ordered W<sub>0.5</sub>Mo<sub>0.5</sub>Te<sub>2</sub> in P-6m2 was studied in rev-vdW-DF2, where its calculated density equals 8.609 g/cm³, its mean nearest-neighbor separation equals 2.734 Å, its a equals 3.535 Å, its lattice parameter c equals 14.09 Å and its mean Mo-site bond distance (CN = 6) equals 2.731 Å.